Computed values

r2SCAN+rVV10 with HSE06 band edges gives Pd on Ge's site in Ge4Se3S [P-1] (an ordered alloy, on the 2i site with 1 S + 2 Se neighbours at a mean 2.53 Å, in the growth that favours it most, with chemical potentials relative to the elements of -0.94 eV for Pd and 0 eV for Ge) (remark: not checked against measurements) a formation energy with Fermi level at valence band top (charge 0) of 1.63 eV, a formation energy with Fermi level at valence band top (charge -1) of 2.19 eV, a formation energy with Fermi level at valence band top (charge -2) of 2.87 eV and a formation energy with Fermi level in mid gap of 1.42 eV. r2SCAN with half a core hole gives a hydroxyl's O at interstitial H (charge +1) in amorphous 3:1:2 indium-gallium-zinc oxide (remark: such values missed their lab check; a learned potential made the glass; some sites aren't minima in HSE06; some sites include a lasting rearrangement of the glass) a shift of the onset of the O K-edge absorption (relative to the same atom without the defect, mean over the 3 sites where it's bonded to 2 In) of 2.06 eV, a shift of the onset of the O K-edge absorption (relative to the same atom without the defect, mean over the 9 sites where it's bonded to 2 In and 1 Zn) of 2.14 eV, a shift of the onset of the O K-edge absorption (relative to the same atom without the defect, mean over the 6 sites where it's bonded to 3 In) of 2.15 eV, a shift of the centroid of the O K-edge absorption (relative to the same atom without the defect, mean over 29 sites) of 1.45 eV, a shift of the centroid of the O K-edge absorption (relative to the same atom without the defect, lowest of 29 sites) of 1.08 eV and a shift of the centroid of the O K-edge absorption (relative to the same atom without the defect, highest of 29 sites) of 1.92 eV.